Li2LuScO4 (I-4m2)
functional: r²SCAN
calculated band gap: 4.36 eV

tetragonal OsGa<sub>2</sub>Al intermetallic (P4<sub>2</sub>/mnm)
functional: GGA-PBE
formation energy: -0.26 eV per atom

monoclinic copper beryllium iodide (Cu<sub>3</sub>Be<sub>2</sub>I<sub>7</sub>) (C2), non-spin-polarized
functional: HSE06+D3
calculated least direct gap: 3.78 eV
density: 5.51 g/cm³

monoclinic lutetium copper selenide (LuCuSe<sub>2</sub>) (P2<sub>1</sub>/c), compare: mixture
functional: PBE against the same mixture
energy in PBE above the mixture of its competing phases: 54 meV per atom

rhombohedral ordered Cs<sub>0.25</sub>Rb<sub>0.75</sub>Cl (R-3m)
functional: r²SCAN+rVV10
calculated least direct gap: 5.94 eV

rhombohedral cesium gold arsenide (Cs<sub>3</sub>Au<sub>3</sub>As<sub>2</sub>) (R-3m)
functional: HSE
calculated least direct gap: 1.92 eV

cubic Sr<sub>4</sub>GeAs<sub>4</sub> (P-43n)
functional: HSE
calculated least direct gap: 1.42 eV

CsCl-type GaRh, (211) facet
functional: r²SCAN
surface energy: 1.52 J/m²

tetragonal Tl<sub>3</sub>Zr<sub>2</sub>Ge<sub>2</sub>Te<sub>2</sub> (I4/mmm)
functional: r²SCAN
volume: 25.3 Å³ per atom

rhombohedral europium bismuth oxide (EuBi<sub>2</sub>O<sub>4</sub>) (R-3m)
functional: r²SCAN+rVV10
remark: the magnetic order is undecided
net magnetic moment: 0.00 μB per atom

CuBrCl8 (P1)
functional: GGA-PBE
net magnetic moment: 0.00 μB per atom

HgTi4TaF4 (R3m)
functional: r²SCAN+rVV10
density: 7.22 g/cm³
energy above competing phases: 80 meV/atom
cohesive energy: 5.18 eV/atom
states at Fermi level: 0.42 per eV per atom

monoclinic C<sub>4</sub>N<sub>4</sub>S<sub>4</sub> (C2/m)
functional: HSE06+D3
net magnetic moment: 0.00 μB per atom

Rb2CrCl4 (P21/c)
functional: r²SCAN+U+rVV10
calculated band gap: 2.41 eV

tetragonal lithium actinium fluoride (LiAcF<sub>4</sub>) (I4<sub>1</sub>/a)
functional: r²SCAN+rVV10
density: 5.93 g/cm³
energy above competing phases: 89 meV/atom
cohesive energy: 5.56 eV/atom

rhombohedral gallium aluminum chromium oxide (GaAl<sub>2</sub>CrO<sub>6</sub>) (R3)
functional: r²SCAN+U
largest atomic moment: 2.40 μB
lead of parallel spins over the best other order: -71.9 meV per magnetic atom